Relaxed structures from a DFT study of interstitial B at the coincidence interface of C54 TiSi2(001) with Si-terminated 3C-SiC(111)

They can include metastable forms and reference structures, such as a clean host or a free molecule. Learned potentials proposed many of the starting structures, and made any amorphous part.

A slab (C28Si70Ti21, net moment 0.9 μB), relaxed in r2SCAN with the first 23 atoms held:
119
Lattice="7.1153 4.1324 0 -7.1577 4.1324 0 0 0 36.32" pbc="T T F"
Si 2.013 2.316 14.02
Si -1.06 2.913 13.993
Si 0.956 5.28 13.977
Si -2.12 5.855 14.02
Si -0.066 8.226 14.012
Si -4.133 3.515 14.056
Si 4.022 4.667 14.057
C -3.802 5.279 14.547
C 0.277 1.771 14.618
C -0.731 4.649 14.614
C -2.76 2.281 14.693
C 5.426 3.492 14.686
C 2.333 4.121 14.692
C 1.263 7.054 14.693
Ti -1.344 1.059 16.422
Si 0.933 2.021 16.514
Si -1.376 4.418 16.481
Ti 0.907 5.341 16.52
Si -3.173 2.805 16.6
Si 2.775 3.618 16.587
Si -6.112 3.726 16.58
Si -1.448 6.82 16.588
Ti -3.806 5.271 16.728
Si 2.282 3.764 5.304
Si 4.027 4.648 6.518
Si 1.019 5.271 6.538
Si 7.062 4.13 6.553
Si -2.126 5.834 6.575
Si -1.022 2.913 6.787
Si -4.133 3.534 6.792
C -2.758 2.32 6.966
C 0.166 1.693 7.125
C 5.378 3.461 7.09
C -0.691 4.699 7.081
C -3.696 5.175 7.131
C 1.276 7.064 7.081
C 2.366 4.19 7.195
Si 0.322 1.738 8.954
Si -2.75 2.319 9.02
Si 5.379 3.5 8.995
Si 2.331 4.068 8.995
Si -0.726 4.687 9.02
Si -3.811 5.286 8.961
Si 1.298 7.049 9.015
C -1.395 1.133 9.617
C 3.695 2.904 9.626
C 0.628 3.503 9.621
C -2.429 4.097 9.625
C -5.492 4.684 9.618
C 2.664 5.857 9.62
C -0.399 6.46 9.611
Si -1.402 1.134 11.506
Si 3.695 2.904 11.511
Si 0.623 3.491 11.5
Si -2.435 4.092 11.513
Si -5.486 4.687 11.51
Si 2.674 5.862 11.514
Si -0.405 6.461 11.504
C 1.986 2.335 12.123
C -1.083 2.902 12.119
C -4.131 3.485 12.145
C 0.965 5.273 12.116
C -2.087 5.869 12.124
C -0.071 8.23 12.125
C 4.027 4.67 12.156
Ti -0.23 3.203 18.558
Si -0.166 0.467 18.716
Si -2.611 1.713 18.679
Ti -4.899 3.178 18.683
Ti 4.454 3.221 18.679
Si 2.184 4.674 18.694
Si -0.289 5.941 18.739
Si 2.101 1.777 18.829
Si -2.561 4.631 18.831
Si -0.264 1.815 20.803
Si -0.193 4.581 20.807
Ti -2.6 3.167 20.85
Ti 2.148 3.232 20.854
Si -4.97 4.565 20.863
Si 4.581 4.584 20.863
Si 2.09 5.944 20.858
Si -2.636 5.971 20.865
Ti -0.246 7.336 20.861
Ti 0.969 1.14 22.968
Si -1.363 2.541 22.978
Si 3.365 2.523 22.975
Si -3.822 3.868 22.986
Si 0.917 3.871 22.978
Si 5.688 3.87 22.978
Ti -1.417 5.256 22.973
Ti 3.334 5.271 22.99
Si 0.988 6.66 22.976
Ti -1.407 1.127 25.099
Si -3.754 2.537 25.136
Si 0.979 2.549 25.098
Si -6.2 3.854 25.095
Si -1.467 3.858 25.127
Si 3.318 3.867 25.091
Ti -3.788 5.274 25.107
Ti 0.938 5.272 25.115
Si -1.384 6.65 25.114
Si -0.078 0.6 27.163
Si 2.103 1.796 27.226
Ti 4.486 3.133 27.209
Si 2.124 4.553 27.214
Si -2.598 1.731 27.264
Ti -4.97 3.205 27.317
Ti -0.241 3.208 27.299
Si -2.606 4.584 27.294
Si -0.328 5.883 27.257
Si 0.169 7.461 29.084
Si -4.216 4.895 29.258
Si 2.444 5.723 29.261
Ti -2.443 3.018 29.392
Ti 2.238 3.197 29.378
Ti -1.846 5.941 29.422
Si -0.097 1.803 29.497
Si 4.679 4.487 29.456
Si -0.057 4.171 29.825

A slab (BC28Si70Ti21, net moment 1 μB), relaxed in r2SCAN with the first 23 atoms held:
120
Lattice="7.1153 4.1324 0 -7.1577 4.1324 0 0 0 36.32" pbc="T T F"
Si 2.013 2.316 14.02
Si -1.06 2.913 13.993
Si 0.956 5.28 13.977
Si -2.12 5.855 14.02
Si -0.066 8.226 14.012
Si -4.133 3.515 14.056
Si 4.022 4.667 14.057
C -3.802 5.279 14.547
C 0.277 1.771 14.618
C -0.731 4.649 14.614
C -2.76 2.281 14.693
C 5.426 3.492 14.686
C 2.333 4.121 14.692
C 1.263 7.054 14.693
Ti -1.344 1.059 16.422
Si 0.933 2.021 16.514
Si -1.376 4.418 16.481
Ti 0.907 5.341 16.52
Si -3.173 2.805 16.6
Si 2.775 3.618 16.587
Si -6.112 3.726 16.58
Si -1.448 6.82 16.588
Ti -3.806 5.271 16.728
Si 2.005 2.319 6.502
Si -1.057 2.916 6.505
Si -4.112 3.499 6.5
Si 4.035 4.677 6.502
Si 0.968 5.273 6.504
Si -2.089 5.854 6.5
Si -0.063 8.227 6.504
C 0.304 1.733 7.103
C -2.753 2.316 7.102
C 5.397 3.494 7.098
C 2.332 4.092 7.1
C -0.728 4.682 7.11
C -3.79 5.272 7.102
C 1.301 7.046 7.101
Si 0.304 1.729 9.001
Si -2.756 2.318 8.999
Si 5.394 3.498 8.995
Si 2.331 4.09 8.998
Si -0.733 4.682 9.003
Si -3.792 5.273 8.999
Si 1.302 7.044 9
C -1.395 1.134 9.616
C 3.695 2.912 9.617
C 0.629 3.503 9.615
C -2.433 4.092 9.619
C -5.487 4.682 9.622
C 2.664 5.857 9.62
C -0.396 6.454 9.614
Si -1.398 1.135 11.507
Si 3.695 2.909 11.511
Si 0.625 3.494 11.501
Si -2.439 4.093 11.512
Si -5.484 4.684 11.516
Si 2.671 5.859 11.512
Si -0.405 6.46 11.501
C 1.986 2.336 12.121
C -1.083 2.905 12.113
C -4.131 3.482 12.143
C 0.964 5.272 12.117
C -2.089 5.87 12.121
C -0.07 8.229 12.126
C 4.029 4.672 12.152
Ti -0.231 3.202 18.558
Si -0.169 0.466 18.715
Si -2.612 1.712 18.68
Ti -4.9 3.177 18.681
Ti 4.453 3.219 18.681
Si 2.185 4.676 18.694
Si -0.289 5.94 18.738
Si 2.1 1.776 18.827
Si -2.561 4.63 18.831
Si -0.262 1.812 20.799
Si -0.191 4.582 20.811
Ti -2.6 3.165 20.85
Ti 2.149 3.23 20.853
Si -4.971 4.565 20.86
Si 4.58 4.583 20.863
Si 2.084 5.944 20.858
Si -2.637 5.966 20.869
Ti -0.247 7.336 20.858
Ti 0.966 1.136 22.968
Si -1.37 2.536 22.977
Si 3.363 2.526 22.98
Si -3.82 3.87 22.977
Si 0.92 3.861 22.973
Si 5.687 3.867 22.983
Ti -1.418 5.259 22.979
Ti 3.33 5.268 22.988
Si 0.977 6.664 22.976
Ti -1.413 1.143 25.097
Si -3.774 2.546 25.118
Si 0.986 2.525 25.111
Si -6.197 3.878 25.109
Si -1.44 3.85 25.118
Si 3.316 3.869 25.105
Ti -3.799 5.256 25.098
Ti 0.952 5.265 25.086
Si -1.411 6.658 25.104
Si -0.269 0.37 27.171
Si 2.214 1.895 27.171
Si 2.16 4.613 27.212
Si -0.258 5.916 27.212
Si -2.638 1.813 27.252
Ti -5.005 3.231 27.291
Ti -0.208 3.166 27.294
Ti 4.53 3.197 27.288
Si -2.574 4.583 27.252
B 0.97 1.134 28.629
Ti 2.158 3.208 29.346
Ti -0.257 7.322 29.347
Ti -2.607 3.199 29.381
Si -0.263 4.718 29.366
Si 4.673 4.727 29.376
Si -2.776 5.801 29.375
Si 2.165 5.812 29.366
Si -0.227 2.366 29.903
Si -4.987 4.032 29.9

A slab (C28Si70Ti21, net moment 1 μB), relaxed in r2SCAN with the first 23 atoms held:
119
Lattice="7.1153 4.1324 0 -7.1577 4.1324 0 0 0 36.32" pbc="T T F"
Si 2.013 2.316 14.02
Si -1.06 2.913 13.993
Si 0.956 5.28 13.977
Si -2.12 5.855 14.02
Si -0.066 8.226 14.012
Si -4.133 3.515 14.056
Si 4.022 4.667 14.057
C -3.802 5.279 14.547
C 0.277 1.771 14.618
C -0.731 4.649 14.614
C -2.76 2.281 14.693
C 5.426 3.492 14.686
C 2.333 4.121 14.692
C 1.263 7.054 14.693
Ti -1.344 1.059 16.422
Si 0.933 2.021 16.514
Si -1.376 4.418 16.481
Ti 0.907 5.341 16.52
Si -3.173 2.805 16.6
Si 2.775 3.618 16.587
Si -6.112 3.726 16.58
Si -1.448 6.82 16.588
Ti -3.806 5.271 16.728
Si 2.006 2.319 6.502
Si -1.057 2.916 6.505
Si -4.112 3.499 6.5
Si 4.035 4.677 6.502
Si 0.969 5.273 6.504
Si -2.089 5.854 6.5
Si -0.062 8.227 6.504
C 0.304 1.733 7.104
C -2.753 2.316 7.103
C 5.397 3.494 7.098
C 2.332 4.092 7.1
C -0.728 4.682 7.111
C -3.79 5.272 7.102
C 1.302 7.046 7.101
Si 0.304 1.729 9.001
Si -2.756 2.318 8.999
Si 5.394 3.498 8.995
Si 2.331 4.09 8.998
Si -0.733 4.682 9.003
Si -3.791 5.273 8.999
Si 1.302 7.044 9
C -1.395 1.134 9.617
C 3.695 2.912 9.617
C 0.629 3.503 9.615
C -2.432 4.092 9.619
C -5.487 4.682 9.622
C 2.664 5.857 9.62
C -0.396 6.454 9.615
Si -1.398 1.135 11.507
Si 3.695 2.909 11.511
Si 0.625 3.494 11.501
Si -2.439 4.093 11.512
Si -5.484 4.684 11.516
Si 2.671 5.859 11.512
Si -0.405 6.46 11.501
C 1.987 2.336 12.121
C -1.083 2.905 12.113
C -4.131 3.482 12.143
C 0.964 5.273 12.117
C -2.089 5.87 12.121
C -0.07 8.229 12.126
C 4.029 4.672 12.152
Ti -0.23 3.203 18.56
Si -0.169 0.467 18.716
Si -2.613 1.712 18.68
Ti -4.9 3.178 18.682
Ti 4.454 3.221 18.677
Si 2.186 4.675 18.694
Si -0.288 5.94 18.738
Si 2.1 1.779 18.828
Si -2.561 4.632 18.832
Si -0.261 1.813 20.803
Si -0.193 4.583 20.811
Ti -2.599 3.166 20.85
Ti 2.148 3.232 20.857
Si -4.971 4.567 20.863
Si 4.583 4.583 20.859
Si 2.085 5.947 20.858
Si -2.639 5.97 20.866
Ti -0.247 7.336 20.86
Ti 0.967 1.138 22.975
Si -1.373 2.537 22.976
Si 3.364 2.527 22.979
Si -3.816 3.873 22.976
Si 0.921 3.865 22.98
Si 5.689 3.869 22.982
Ti -1.419 5.263 22.976
Ti 3.332 5.266 22.983
Si 0.976 6.664 22.981
Ti -1.405 1.135 25.099
Si -3.767 2.542 25.101
Si 0.993 2.543 25.103
Si -6.203 3.863 25.101
Si -1.445 3.857 25.102
Si 3.315 3.86 25.103
Ti -3.805 5.266 25.099
Ti 0.953 5.267 25.099
Si -1.407 6.671 25.102
Si -0.183 0.459 27.226
Si -2.627 1.812 27.226
Si 2.131 1.811 27.226
Si -2.582 4.59 27.226
Si 2.175 4.59 27.226
Si -0.269 5.942 27.226
Ti -4.985 3.201 27.271
Ti -0.226 3.201 27.276
Ti 4.532 3.2 27.273
Si -0.242 1.709 29.363
Ti -2.603 3.2 29.36
Ti 2.151 3.201 29.358
Si -4.966 4.691 29.361
Si -0.209 4.693 29.363
Si 4.551 4.696 29.358
Si -2.646 5.839 29.36
Si 2.112 5.841 29.36
Ti -0.247 7.333 29.358

A slab (BC28Si70Ti21, net moment 1 μB), relaxed in r2SCAN with the first 23 atoms held:
120
Lattice="7.1153 4.1324 0 -7.1577 4.1324 0 0 0 36.32" pbc="T T F"
Si 2.013 2.316 14.02
Si -1.06 2.913 13.993
Si 0.956 5.28 13.977
Si -2.12 5.855 14.02
Si -0.066 8.226 14.012
Si -4.133 3.515 14.056
Si 4.022 4.667 14.057
C -3.802 5.279 14.547
C 0.277 1.771 14.618
C -0.731 4.649 14.614
C -2.76 2.281 14.693
C 5.426 3.492 14.686
C 2.333 4.121 14.692
C 1.263 7.054 14.693
Ti -1.344 1.059 16.422
Si 0.933 2.021 16.514
Si -1.376 4.418 16.481
Ti 0.907 5.341 16.52
Si -3.173 2.805 16.6
Si 2.775 3.618 16.587
Si -6.112 3.726 16.58
Si -1.448 6.82 16.588
Ti -3.806 5.271 16.728
Si 2.006 2.318 6.502
Si -1.057 2.916 6.505
Si -4.112 3.499 6.5
Si 4.035 4.677 6.502
Si 0.969 5.273 6.504
Si -2.089 5.854 6.5
Si -0.062 8.226 6.504
C 0.304 1.733 7.104
C -2.753 2.316 7.103
C 5.397 3.494 7.098
C 2.332 4.092 7.1
C -0.728 4.682 7.111
C -3.79 5.271 7.102
C 1.302 7.046 7.101
Si 0.304 1.729 9.001
Si -2.756 2.318 8.999
Si 5.394 3.498 8.995
Si 2.331 4.09 8.998
Si -0.733 4.682 9.003
Si -3.791 5.273 8.999
Si 1.302 7.044 9
C -1.395 1.134 9.617
C 3.695 2.912 9.617
C 0.629 3.503 9.615
C -2.432 4.091 9.619
C -5.487 4.682 9.622
C 2.664 5.857 9.62
C -0.396 6.454 9.615
Si -1.398 1.134 11.507
Si 3.695 2.909 11.511
Si 0.625 3.494 11.501
Si -2.439 4.093 11.512
Si -5.484 4.683 11.516
Si 2.671 5.859 11.512
Si -0.405 6.46 11.501
C 1.986 2.336 12.121
C -1.083 2.905 12.113
C -4.131 3.482 12.143
C 0.964 5.272 12.117
C -2.089 5.869 12.121
C -0.07 8.229 12.126
C 4.029 4.672 12.152
Ti -0.23 3.202 18.56
Si -0.166 0.465 18.717
Si -2.613 1.711 18.678
Ti -4.9 3.178 18.682
Ti 4.454 3.22 18.677
Si 2.187 4.675 18.692
Si -0.289 5.94 18.739
Si 2.102 1.777 18.83
Si -2.563 4.633 18.833
Si -0.262 1.812 20.806
Ti -2.599 3.164 20.848
Si -0.191 4.582 20.811
Ti 2.148 3.234 20.856
Si -4.976 4.564 20.862
Si 4.583 4.582 20.856
Si 2.088 5.945 20.854
Si -2.636 5.973 20.866
Ti -0.245 7.334 20.861
Ti 0.969 1.135 22.975
Si -1.362 2.539 22.981
Si 3.369 2.531 22.978
Si -3.82 3.881 22.968
Si 0.914 3.861 22.988
Si 5.677 3.861 22.976
Ti -1.417 5.257 22.975
Ti 3.334 5.265 22.974
Si 0.989 6.655 22.98
Ti -1.392 1.111 25.095
Si -3.792 2.537 25.092
Si 0.992 2.53 25.12
Si -6.19 3.849 25.106
Si -1.456 3.876 25.132
Si 3.299 3.886 25.105
Ti -3.789 5.274 25.1
Ti 0.926 5.273 25.126
Si -1.392 6.654 25.13
Si -2.566 1.909 27.098
Si -0.068 0.557 27.204
Ti 4.466 3.18 27.227
Si 2.051 4.515 27.207
Si 2.133 1.774 27.256
Ti -4.94 3.179 27.307
Ti -0.235 3.187 27.328
Si -2.62 4.592 27.292
Si -0.329 5.916 27.288
B 3.287 5.326 28.597
Si 0.206 7.414 29.205
Si -4.158 4.868 29.318
Ti -2.414 2.944 29.354
Ti 2.348 3.246 29.364
Ti -1.792 5.859 29.418
Si -0.101 1.671 29.498
Si 4.83 4.287 29.644
Si -0.039 4.017 29.933
Si 2.29 6.629 29.984

A slab (BC28Si70Ti21, net moment 7 μB), relaxed in r2SCAN with the first 23 atoms held:
120
Lattice="7.1153 4.1324 0 -7.1577 4.1324 0 0 0 36.32" pbc="T T F"
Si 2.013 2.316 14.02
Si -1.06 2.913 13.993
Si 0.956 5.28 13.977
Si -2.12 5.855 14.02
Si -0.066 8.226 14.012
Si -4.133 3.515 14.056
Si 4.022 4.667 14.057
C -3.802 5.279 14.547
C 0.277 1.771 14.618
C -0.731 4.649 14.614
C -2.76 2.281 14.693
C 5.426 3.492 14.686
C 2.333 4.121 14.692
C 1.263 7.054 14.693
Ti -1.344 1.059 16.422
Si 0.933 2.021 16.514
Si -1.376 4.418 16.481
Ti 0.907 5.341 16.52
Si -3.173 2.805 16.6
Si 2.775 3.618 16.587
Si -6.112 3.726 16.58
Si -1.448 6.82 16.588
Ti -3.806 5.271 16.728
Si 2.005 2.319 6.498
Si -1.055 2.909 6.5
Si -4.116 3.5 6.498
Si 4.033 4.681 6.498
Si 0.972 5.271 6.499
Si -2.091 5.861 6.495
Si -0.061 8.222 6.5
C 0.308 1.728 7.106
C -2.753 2.319 7.104
C 5.396 3.499 7.101
C 2.334 4.09 7.103
C -0.728 4.681 7.102
C -3.789 5.272 7.103
C 1.303 7.042 7.106
Si 0.306 1.727 9.002
Si -2.756 2.319 9
Si 5.394 3.5 8.997
Si 2.332 4.089 8.999
Si -0.733 4.682 8.998
Si -3.791 5.273 9
Si 1.303 7.042 9.002
C -1.395 1.135 9.617
C 3.696 2.912 9.618
C 0.629 3.503 9.614
C -2.432 4.092 9.618
C -5.486 4.681 9.623
C 2.665 5.856 9.621
C -0.397 6.454 9.614
Si -1.398 1.135 11.507
Si 3.695 2.909 11.511
Si 0.625 3.495 11.5
Si -2.438 4.093 11.511
Si -5.484 4.683 11.517
Si 2.672 5.859 11.512
Si -0.405 6.46 11.5
C 1.986 2.336 12.121
C -1.083 2.905 12.113
C -4.13 3.482 12.143
C 0.964 5.272 12.117
C -2.089 5.87 12.121
C -0.07 8.229 12.125
C 4.029 4.672 12.152
Ti -0.233 3.2 18.558
Si -0.172 0.464 18.715
Si -2.616 1.71 18.679
Ti -4.902 3.175 18.681
Ti 4.451 3.217 18.681
Si 2.182 4.673 18.694
Si -0.291 5.938 18.738
Si 2.098 1.774 18.827
Si -2.564 4.628 18.832
Si -0.269 1.81 20.799
Si -0.199 4.58 20.811
Ti -2.607 3.163 20.85
Ti 2.141 3.228 20.852
Si -4.978 4.563 20.859
Si 4.573 4.581 20.863
Si 2.077 5.942 20.858
Si -2.644 5.964 20.87
Ti -0.255 7.334 20.858
Ti 0.957 1.133 22.968
Si -1.379 2.532 22.977
Si 3.354 2.523 22.98
Si -3.829 3.867 22.976
Si 0.911 3.858 22.973
Si 5.678 3.864 22.983
Ti -1.427 5.255 22.98
Ti 3.321 5.264 22.988
Si 0.969 6.661 22.976
Ti -1.425 1.14 25.096
Si -3.786 2.543 25.118
Si 0.974 2.521 25.111
Si -1.452 3.846 25.118
Si -6.209 3.874 25.109
Si 3.304 3.865 25.105
Ti -3.811 5.252 25.098
Ti 0.94 5.261 25.085
Si -1.423 6.654 25.104
Si -0.282 0.366 27.17
Si 2.2 1.89 27.171
Si 2.148 4.609 27.212
Si -0.271 5.911 27.211
Si -2.65 1.809 27.251
Ti -5.018 3.226 27.291
Ti -0.221 3.161 27.294
Ti 4.518 3.193 27.289
Si -2.587 4.579 27.251
B 0.957 1.129 28.629
Ti 2.143 3.203 29.346
Ti -0.271 7.317 29.346
Ti -2.622 3.194 29.381
Si -0.278 4.714 29.366
Si 4.659 4.724 29.375
Si -2.788 5.796 29.375
Si 2.15 5.807 29.366
Si -0.242 2.361 29.902
Si -5.002 4.027 29.9
